monoclinic Ge2 Sn1 Te3 (010) surface [Cm, monoclinic], 6.4 Å thick by PBE (remark: doubtful: it includes the strain energy of another functional's geometry) → surface energy 0.33 J/m²
Sn5SiGe6 [P3m1] by PET-OMat-S (machine-learned potential) → incompressibility 47 GPa
In2O2ClBr [Pmm2], sheet, 2 layers by PBE+D3 (remark: doubtful) → ionisation energy 7.46 eV
tetragonal ZrO2 (100) surface, 3.6 Å thick by BLYP → theoretical direct band gap 3.668 eV [experiment: ZrO2 (tetragonal, P42/nmc): smallest direct gap = 5.87 eV (film, nanostructure, 5 nm layers in Al2O3 nanolaminate, Al2O3 absorption subtracted, optical transmission and reflection)]
monoclinic C2 N2 Ti3 V1 [C2/m, monoclinic] by PBE → a-axis lattice constant 5.201 Å, b 3.003 Å, c lattice constant 9.962 Å, crystallographic density Dx 5.346 g/cm³, average nearest-neighbor distance 2.112 Å, avg. distance from Ti to its 6 NNs 2.132 Å
tetragonal Ge1 Mo1 Si1 [I4mm, tetragonal], neutral V_Mo, 27-atom simulation cell, with respect to the elemental phases by SevenNet-0 (machine-learned potential) → formation energy 1.93 eV
HoN [Fm-3m] by PBEsol (remark: not the ground state) → DOS near EF (about ±0.4 eV) 1.737 states/eV per atom, DOS spin polarization near EF -96.42 %, highest spin magnetic moment among all atomic sites 3.861 μ_B [experiment: ordered moment = 8.9 μB (rock salt, for Ho)]
Janus SnSSe [P3m1], sheet, 1 layer by HSE06@PBE → theoretical direct band gap 2.118 eV
tetragonal Al1 O8 Si2 Ta1 [I-4m2, tetragonal] by HSE06@PBE → theoretical band gap Eg 6.03 eV
HfSnSe4 [C2/m], sheet, 1 layer by HSE06@PBE → electron affinity 4.89 eV
monoclinic Ge1 O6 Si2 [C2, monoclinic], neutral Li_i, 36-atom simulation cell, with respect to the elemental phases by PBEsol+D3(BJ) (remark: doubtful: it includes the strain energy of another functional's geometry) → formation energy -0.46 eV
orthorhombic C1 Hf1 Ti1 [Cmmm, orthorhombic] by PBEsol → DOS near EF (about ±0.4 eV) 0.604 states/eV per atom
monoclinic ordered AlP0.25As0.75 (010) surface [Cm, monoclinic], 6.0 Å thick by HSE06@PBE → electron affinity 4.84 eV
orthorhombic Cl1 In1 (001) surface [Cmcm, orthorhombic], 13.4 Å thick by r2SCAN → electron affinity 3.19 eV
tetragonal As1 Cu1 Si1 Zr1 [P4/nmm, tetragonal], Ta_Zr, on 1 of 8 sublattice sites by LDA → DOS near EF (about ±0.4 eV) 0.243 states/eV per atom
TiPdSi2 [Pmn21], neutral Pd-on-Ti antisite, 32-atom cell by r2SCAN → DOS near EF (about ±0.4 eV) 0.383 states/eV per atom
Si2CN4 [Aea2], (100) surface, 5.5 Å film by non-SCC DFTB (tight binding) → surface energy 0.69 J/m²
triclinic C2 Hf1 Si1 [P1, triclinic] by PBEsol → a-axis lattice constant 3.286 Å, b 5.967 Å, c lattice constant 10.89 Å
Co2ZrSi2 [I4/mmm], (100) surface, 3.7 Å film by vdW-DF2 → DOS near EF (about ±0.2 eV) 0.888 states/eV per atom
orthorhombic Al2 As1 Ga1 P2 (010) surface [Imm2, orthorhombic], 3.9 Å thick by PET-OMAD-S (machine-learned potential) → surface energy 0.74 J/m²
CsCl-type RuTi (110) surface, 13.1 Å thick by r2SCAN+rVV10 → vacuum work function 4.60 eV
trigonal Al1 As1 In2 Sb2 (11-20) surface [P3m1, trigonal], 11.1 Å thick by LDA → theoretical direct band gap 0.688 eV
cubic Al1 Mo1 Ti2 [Fm-3m, cubic], neutral Mo_Ti, 32-atom simulation cell, with respect to the elemental phases by PET-OMAD-S (machine-learned potential) → formation energy 0.45 eV
orthorhombic SiSe2 [Ibam], neutral Se vacancy, under +1.5% of biaxial strain in the (100) plane, 36-atom cell, Se-rich by rev-vdW-DF2 → formation energy 2.08 eV